Task: estimate the PET-OMAD-S (machine-learned potential) result for WMoGe2Si2 (space group Cmmm).
Answer: lowest optical phonon frequency at Γ (imaginary shown as negative) 166.3 cm⁻¹

Task: estimate the PBE result for HfTiSi2 (space group Pmn21).
Answer: D(E) averaged from about 0.2 eV below to about 0.2 eV above E_F 0.279 states/eV per atom

Task: estimate the PBE result for a 2D sheet of TaNbS2Se2 (space group C2/m) (1 layer).
Answer: work function Φ 4.99 eV

Task: estimate the PBE+D3(BJ) result for a 2D sheet of 3R-MoSSe (5 layers).
Answer: mean NN distance 2.445 angstrom, thickness excluding van der Waals radii 27.91 angstrom and avg. interlayer spacing 6.168 angstrom

Task: estimate the PBEsol result for aluminum arsenide (space group I-4m2).
Answer: volumetric mass density 3.692 g/cc, mean NN distance 2.460 angstrom and mean bond length at the As site for 4-fold coordination 2.460 angstrom
Experiment gives AlAs (cubic, F-43m) a density of 3.76 g/cm³ (300 K).

Q: What does PBE0@PBE give for Na2CdSnSe4(010) (space group C2/m) (9.9 Å film)?
A: The calculated electronic band gap is 1.95 eV.

Q: What does PET-MAD-S 1.6 (machine-learned potential) give for a neutral S vacancy in a sheet of HfSTe (36-atom cell, from the pure elements)?
A: The formation enthalpy is 3.97 eV.

Task: estimate the PBEsol result for FeB-type titanium monosilicide(100) (9.7 Å film).
Answer: work function Φ 3.02 eV

Task: estimate the HSE06 result for corundum-type rhodium sesquioxide(0001) (7.0 Å film) (remark: doubtful: the step to a band edge, which was taken from another method's bands, may not hold here).
Answer: calculated minimum direct band gap 1.847 eV
Experimentally, bulk Rh2O3 (III, Pbca) has a band gap of 1.2 eV.

Q: What does MACE-MPA-0 (machine-learned potential) give for Ba4ZrTiSn2O12 (space group I4/mmm)?
A: The bulk modulus is 141 GPa.

Task: estimate the PBE result for CoNiGeSi(010) (space group P21/m) (9.7 Å film).
Answer: work function Φ 4.63 eV

Task: estimate the r2SCAN result for a N substitutional on O (site 6 of 7) in ordered W0.75Mo0.25O3 (space group Cm) (8.33% N) (remark: doubtful: the cells may differ in a second way, such as a distortion that only some of them made, so their differences needn't come from the stated change).
Answer: cell length a 10.71 angstrom, unit-cell edge length b 10.71 angstrom, mean dopant–nearest-neighbour distance 1.831 angstrom and ΔV_atom/V_atom -0.632 %